Within DFT-r2SCAN, Ti₅Ni₆Al in Immm (in the unit cell of Ti₅Ru₆Al) is found to have a θD from the mean sound velocity of 353.8 K.